First-principles data

PbO$_2$ (lead(IV) oxide) [Pnma, orthorhombic], Re$_{\mathrm{Pb}}$, sublattice concentration 1/8 | r2SCAN+SOC | electronic density of states near the Fermi level (within about 0.4 eV) 0.086 states/eV per atom
In2Ge [Fm-3m], (110) surface, 9.5 Å film | PET-OMAD-S (machine-learned potential) | specific surface energy 0.38 J/m2